First-principles data

the gas-phase reaction AlMe2(OEt) → AlMe2(OH) + C2H4 by ωB97M-V//PBE0-D3(BJ) (remark: not checked against measurements) => ΔH‡ (298 K), one step 267.2 kJ/mol, one-step activation free energy at 298 K and 1 bar 266 kJ/mol, one-step activation free energy at 500 K and 1 bar 266 kJ/mol, one-step activation free energy at 700 K and 1 bar 265 kJ/mol
4H-SiC in P63mc, B on Si's site, 4H polytype, charge 0, spin 1/2, on the hexagonal site of Si, about Cs symmetry, nucleus: Si with 4 C at 1.86 to 1.89 Å, 1.86 Å from the atom with the most spin by r2SCAN on HSE06 geometries (remark: the isotropic part lacks core polarization) => isotropic hyperfine constant a(²⁹Si) 24.8 MHz, ²⁹Si anisotropic hyperfine parameter b (with A∥ = a + 2b) 0.49 MHz
PdBi in Cmc2$_1$, r²SCAN geometry, b < a < c setting by DFT-r2SCAN => specific Sharvin conductance, (001) plane 0.485 ×10¹⁵ S/m², specific Sharvin conductance, (100) plane 0.501 ×10¹⁵ S/m², specific Sharvin conductance, (010) plane 0.497 ×10¹⁵ S/m², specific Sharvin conductance, (110) plane 0.529 ×10¹⁵ S/m², specific Sharvin conductance, (101) plane 0.496 ×10¹⁵ S/m², specific Sharvin conductance, (011) plane 0.510 ×10¹⁵ S/m²
otherwise clean Si (001)-2×1 surface with +3.0% in-plane lattice strain, reaction PH2* → PH* + H* (decomposition of an adsorbed fragment; the group's H moves to a surface Si atom that is two bonds from its site, and its P atom bonds to a surface Si atom that is two bonds from its site) at the two atoms of one dimer (Si-PH2 and Si-H), slab model with a 2.51 nm² lateral cell by rev-vdW-DF2//r2SCAN+rVV10 (remark: r2SCAN+rVV10 missed its lab check on barriers; a bare dimer is flat rather than buckled in some state; a spin crossing wasn't calculated; a structure isn't fully relaxed; its electronic state is in doubt; on this stretched face a flat dimer may be lower) => reverse barrier 1.22 eV
NiSi2 in Fm-3m, free-standing 0.47 nm diameter [110] nanowire, 5 atoms per repeat, as Ni2Si3, 300 K, current along the wire by PBEsol on rescaled r2SCAN geometries (remark: not checked against measurements; its moments gain little, and may vanish with more k-points) => G$_{ball}$ (ΔE$_F$ = -0.2 eV) 3.32 G₀, G$_{ball}$ (ΔE$_F$ = -0.1 eV) 3.69 G₀, G$_{ball}$ (ΔE$_F$ = +0.1 eV) 1.73 G₀, G$_{ball}$ (ΔE$_F$ = +0.2 eV) 1.05 G₀
amorphous In-Ga-Zn-O (In:Ga:Zn = 2:1:3), O atom (bonded to 1 In, 1 Ga and 2 Zn; to 2 In and 2 Zn without the defect; 2.74 Å from the defect) at an O vacancy holding one H (charge +1; as H on metal; the missing O was bonded to 1 In and 2 Zn; nearest metals Zn at 2.0 Å, Zn at 2.2 Å, In at 2.5 Å, Zn at 3.0 Å and In at 3.1 Å) by LAK on r2SCAN geometries (remark: such values missed their lab check; a learned potential made the glass) => nuclear quadrupole coupling constant C_Q of ¹⁷O -2.20 MHz
gas-phase O-loss channel [VO$_2$F]⁺ → [VOF]⁺ + O by ωB97M-V//ωB97X-D3(BJ) (remark: not checked against measurements; unsure, as CCSD(T) disagrees; the double hybrid and the other functionals disagree) => 0 K dissociation energy 2.57 eV
Mo(NH)F* dissociation to MoF* + NH* on β-Mo$_2$N(001) (Mo/N termination) by harmonic transition-state theory on optB88-vdW//rev-vdW-DF2 (remark: the same calculation in rev-vdW-DF2 missed its lab check on barriers; the barrier may be far too high, as the path may not begin at the reactant's lowest pose) => log10 k$_{fwd}$ (s⁻¹) at 200 °C 1.3, log10 k$_{fwd}$ (s⁻¹) at 300 °C 3.4, log10 k$_{fwd}$ (s⁻¹) at 400 °C 5.0, log10 of the reverse rate constant in s⁻¹ at 300 °C, per site at unit coverages 6.8
NaAlSi in P4/nmm, structure optimized with r2SCAN by LAK + Boltzmann transport with a constant mean free path (remark: not checked against measurements) => three-axis average of the transverse orbital MR at a field-mean free path product of 100 T nm 7.3 %, three-axis average of the transverse orbital MR at a field-mean free path product of 1000 T nm 170 %, longitudinal orbital MR ratio [ρ(B) − ρ(0)]/ρ(0) at Bℓ = 100 T nm, three-axis mean 2.2 %, longitudinal orbital MR ratio [ρ(B) − ρ(0)]/ρ(0) at Bℓ = 1000 T nm, three-axis mean 15 %
gaseous GeH3(OtBu), name: (tert-butoxy)germane by ωB97M-V without VV10//ωB97X-D3(BJ) (remark: not checked against measurements) => average static electronic dipole polarizability 12.8 Å^3
ZrGe2 in Cmcm, r2SCAN structure, axes c < a < b by LAK + Boltzmann transport with a constant mean free path (remark: the same calculation in r2SCAN missed its lab check; so anisotropic that a polycrystal's value can lie far from the mean) => ordinary Hall effect (OHE) coefficient in a weak a-axis magnetic field at 295 K (negative for electrons) -29.9 ×10⁻¹⁰ m³/C, ordinary Hall effect (OHE) coefficient in a weak b-axis magnetic field at 295 K (negative for electrons) -7.61 ×10⁻¹⁰ m³/C, 295 K low-field ordinary Hall coefficient (B along c, electrons negative, holes positive) -31.1 ×10⁻¹⁰ m³/C, low-field ordinary Hall constant at 295 K, averaged over field directions (positive if hole-like) -22.9 ×10⁻¹⁰ m³/C
perovskite SrTiO3 with 1 Ga for Ti and 1 Ta for Ti in 4 formula units, lowest arrangement found, stress-free, space group P4, pseudocubic axes a ≤ b ≤ c by r2SCAN+rVV10 (remark: not checked against measurements; functionals disagree on whether it's polar; the cell is polar, so this may be a frozen ferroelectric's response; omits the quantum motion that keeps real SrTiO3 non-polar; includes local shifts around the defects) => formal-charge ionic polarization 4.4 μC/cm²
clean m-HfO$_2$(001), surface Hf atom (bonded to 4 O, and to N of the adsorbate; 0.8 Å below the adsorbate-free surface's top heavy atom) beside intact adsorbed pyridine, coverage = 0.95/nm2 by HSE06 ΔSCF on r2SCAN+rVV10 geometries (remark: its lab check passed, but had no case like this; the surface is metastable, as it has a lower form; a bond of the surface opens; less sure for a transition metal in a compound) => Hf 4f7/2 binding energy shift relative to the substrate peak 0.08 eV
the gas-phase dissociative ionization e⁻ + RuHF2 → RuF2 + H⁺ + 2 e⁻ by B2GP-PLYP-D3(BJ)//ωB97X-D3(BJ) (remark: not checked against measurements) => thermochemical onset at 0 K 15.80 eV
adsorbed C$_6$H$_6$ layer on the Si-terminated (210) surface of TiSi (lattice constants b < c < a), slab area 1.95 × 10⁻¹⁴ cm² per cell by rev-vdW-DF2 (remark: not checked against measurements) => mean adsorption energy per adsorbate at 0.5 per nm² (negative values mean binding) -0.66 eV, mean adsorption energy per adsorbate at 1.0 per nm² (negative values mean binding) -0.65 eV, mean adsorption energy per adsorbate at 1.5 per nm² (negative values mean binding) -0.65 eV, mean adsorption energy per adsorbate at 2.1 per nm² (negative values mean binding) -0.65 eV, mean adsorption energy per adsorbate at 2.6 per nm² (negative values mean binding) -0.62 eV, mean adsorption energy per adsorbate at 3.1 per nm² (negative values mean binding) -0.61 eV
aqueous-phase scission of the Si-O linkage by OH⁻ in the Si(CH$_3$)(OH)$_2$-OSi(OH)$_3$ cluster representing an organosilicate low-κ dielectric, 3 added explicit waters, c(etchant) = 1 mol/L, along the associative path by ωB97M-V/SMD//B3LYP-D4 (remark: this method missed its lab check) => relative electronic energy of the pre-reactive complex (separated reactants set to zero) -111.1 kJ/mol, relative electronic energy of TS1 (Si–O formation and H transfer, separated reactants set to zero) -49.9 kJ/mol, E$_{elec}$ rel. to isolated reactants (INT, adduct) -70.3 kJ/mol, ΔE(TS2, Si–O cleavage) relative to separated reactants -51.9 kJ/mol, ΔE$_{elec}$ of the product complex vs. separated reactants -95.9 kJ/mol
ZrO$_2$ in the polar orthorhombic Pca2_1 structure with La replacing 3.12% and Al replacing 3.12% of the cations, charge-balanced by vacancies on 1.56% of the O sites, stress-free, one Zr$_{30}$LaAlO$_{63}$ SQS, most favourable unconstrained ferroelectric reversal path identified in a cell of 32 f.u. by HSE06 on r2SCAN+rVV10 geometries => calculated band gap (at the transition state) 5.14 eV
Al$_2$NiSc in Cmcm, J ⟂ [100] within the (010) surface plane, single crystal, Fuchs-Sondheimer-type diffuse surfaces with p = 0 by r2SCAN + a Boltzmann size-effect model (remark: not checked against measurements; its bulk resistivity comes from a calculation that missed its lab check) => square-wire resistivity at 295 K and 5 nm linewidth 69.1 μΩ cm, square-wire resistivity at 295 K and 10 nm linewidth 47.6 μΩ cm, square-wire resistivity at 295 K and 20 nm linewidth 36.1 μΩ cm
gas-phase dissociation W(vinyl)Cl5 → W(vinyl)Cl4 + Cl by B2GP-PLYP-D3(BJ)//ωB97X-D3(BJ) (remark: not checked against measurements) => bond dissociation energy at 0 K 2.05 eV
GaN, (Fe$_{\mathrm{Ga}}$–V$_{\mathrm{N}}$) defect complex, charge +2, spin 2, about Cs symmetry, nucleus: Ga with 4 N at 1.94 to 1.96 Å, 3.2 Å from the atom with the most spin, mean of 2 alike by DD-PBE0 on HSE06 geometries => site spin magnetisation (Voronoi-cell integration) 0.011 electrons
low-density amorphous InGaZnO$_4$ (4.75 g/cm³), In atom (bonded to 5 O; 3.69 Å from the defect) at an O vacancy (charge +2; the missing O was bonded to 1 In, 1 Ga and 1 Zn; nearest metals Ga at 2.1 Å, In at 2.5 Å, Zn at 2.5 Å, In at 3.3 Å and Ga at 3.4 Å) by HSE06 on r2SCAN geometries (remark: such values missed their lab check, which had only other elements; a learned potential made the glass; the sign means little, as η is near 1) => quadrupole coupling constant C_Q of ¹¹⁵In -143 MHz
the aqueous cleavage of the Ga-N bond of Ga(OH)2(H2O)-NH2 (a cluster model of GaN) by OH⁻, 3 further explicit waters, etchant at 1 mol/L, hydrolysis by ωB97M-V/SMD//B3LYP-D4 (remark: this method missed its lab check; the metal has fewer neighbors than in many solids, so may react far more easily than its film; the metal may hold too few waters; ωB97M-V's barriers on metals are below measured ones) => gas-phase electronic contribution to the activation free energy at 25 °C 34.4 kJ/mol, continuum solvation component of the Gibbs free energy barrier at 25 °C -18.1 kJ/mol, contribution of the zero-point energy change to the free energy of activation at 25 °C -7.1 kJ/mol, thermal contribution to the activation enthalpy (excluding zero-point energy) at 25 °C 2.2 kJ/mol, entropic contribution (−TΔS‡) to the Gibbs free energy of activation at 25 °C -7.2 kJ/mol
an O vacancy near the interface of amorphous SiO2 on amorphous InGaZnO4 (model 2), 2.9 Å into the amorphous SiO2 from interface 1, at a site bonded to 2 Si, Fermi level at the VBM of amorphous InGaZnO4, against O2 molecules by DFT-HSE06 (remark: one site in one model; includes a wider rearrangement of the stack; not converged with the cell's size; not checked against measurements) => defect formation energy in charge state +2 -1.11 eV
amorphous TiO2 with 4.1 OH per nm², reaction O-H* + Hf(OtBu)4 → O-Hf(OtBu)3* + tBuOH (Hf(OtBu)4 = tetrakis(tert-butoxo)hafnium), 1.46 nm² cell, gas at 10 Pa by transition-state theory on rev-vdW-DF2//r2SCAN+rVV10 (remark: this method missed its lab check on sticking probabilities; an upper limit; no saddle was found; one patch of a glass that a learned potential made; the path is probably at a poor site) => log10 of the reactive uptake coefficient at 250 °C 0.0
amorphous Ga-Zn oxide (Ga:Zn = 5:1), Ga atom (bonded to 5 O; 2.37 Å from the defect) at interstitial H (charge +1; as a hydroxyl; nearest metals Ga at 2.4 Å, Zn at 2.4 Å, Ga at 2.6 Å, Ga at 3.1 Å and Ga at 3.2 Å) by HSE06 on r2SCAN geometries (remark: such values missed their lab check; a learned potential made the glass) => ⁷¹Ga quadrupole coupling C_Q (eQV_zz/h) -10.7 MHz
gas-phase addition reaction of MoO$_2$I$_2$ with NH$_3$ giving MoO(NH$_2$)(OH)I$_2$ by ωB97X-D3(BJ) => change in entropy from reactants to products at 298 K and 1 bar -140.9 J/(mol K), change in zero-point energy on reaction 6.0 kJ/mol
substitutional N_O defect at the (010) 180° domain wall of Pca2_1 Hf$_{0.5}$Zr$_{0.5}$O$_2$, Pbca-like wall with tetragonal mode reversed and polar layers in registry, layered cation order along c, q = -1, defect at (0.25, 0.75, 0.25) in the nonpolar parent cell, 3-fold coordinated O site, one defect per 53 Å² of wall, wall motion with O passing through the cation plane by HSE06 on r2SCAN+rVV10 geometries (remark: not checked against measurements; uncorrected for its images' field, which can attract the wall) => barrier to the wall stepping through the defect in the more favorable direction 0.854 eV, E$_a$ for the wall step through the defect, harder direction 0.912 eV, maximum cumulative energy rise as the domain wall passes the defect, easier direction 0.903 eV, highest overall energy barrier for domain-wall motion past the defect in the harder direction 0.942 eV
H substituting for one Si atom at a depth of 3.1 Å in Si-terminated C54 TiSi$_2$(111), axes a < b < c, H sits at the side of the vacancy, whose formation is included by rev-vdW-DF2 (remark: the clean surface is partly reconstructed) => H z-coordinate relative to the top atoms of the clean slab (positive towards vacuum) -4.17 angstrom, H offset from the lattice site 1.13 angstrom, distance from the hydrogen atom to its nearest titanium neighbor 1.86 angstrom, distance from the hydrogen atom to its nearest silicon neighbor 2.16 angstrom, Bader net atomic charge Q(H) -0.44 e, maximum host-atom displacement 1.04 angstrom
Ge, Se$_{\mathrm{Ge}}$ center, zero net charge by PBEsol (partly with r2SCAN force constants) + T-matrix and Boltzmann transport (remark: the same calculation in r2SCAN missed its lab check; rough, as its electronic state depends on the k-points; the host's gap nearly or wholly closes in this functional; the force constants are rough) => κ$_{lat}$(300 K) at a defect concentration of 1×10¹⁷ cm⁻³ 49.9 W m⁻¹ K⁻¹, κ$_{ph}$ (T = 300 K, n$_{def}$ = 1 × 10¹⁸ cm⁻³) 49.5 W m⁻¹ K⁻¹, κ$_{lat}$(300 K) at a defect concentration of 1×10¹⁹ cm⁻³ 46.3 W m⁻¹ K⁻¹, lattice thermal conductivity at room temperature for a defect concentration of 1 × 10²⁰ cm⁻³ 32.4 W m⁻¹ K⁻¹, phonon thermal conductivity at room temperature and a defect density of 1 × 10²¹ cm⁻³ 13.7 W m⁻¹ K⁻¹
single Cr atom on freestanding 1T-HfS$_2$ monolayer with one S vacancy in the top S layer, as adsorbed, incident from above by r2SCAN+rVV10 (remark: this method missed its lab check) => out-of-plane position relative to the sheet center plane 2.06 angstrom
the aqueous equilibrium [Hf(OH)4(H2O)2] + C6H6O2 ⇌ [Hf(C6H4O2)(OH)2(H2O)2] + 2 H2O, ligand, in any protonation state: catecholate by r2SCAN-D4/SMD//B3LYP-D4 with no outer waters (remark: not checked against measurements, and ωB97M-V/SMD's mean absolute error on binding constants is 8.1 log units) => common logarithm of the reaction equilibrium constant at 25 °C 5.8
β-phase Si$_3$N$_4$ (0001) surface functionalized with OH at 6.0 groups/nm² and NH at 6.0 groups/nm², etch step (*N)2(*NH)SiF + HCl(g) → (*N)(*NH)SiClF + *NH (HCl breaking the Si-N back bond (to *N)), simulation box with 1.50 nm² in-plane area by HSE06-D3(BJ)//r2SCAN+rVV10 with a ωB97M-V cluster correction (remark: r2SCAN+rVV10 missed its lab check on barriers; the surface is metastable, as it has a lower form) => intrinsic activation barrier (referenced to the adsorbed reactants) 1.54 eV, TS energy relative to isolated reactants 1.27 eV, reverse barrier height (from an intermediate state) 0.18 eV, effective activation energy E$_a$,eff (greatest rise from any state to any later state) 1.54 eV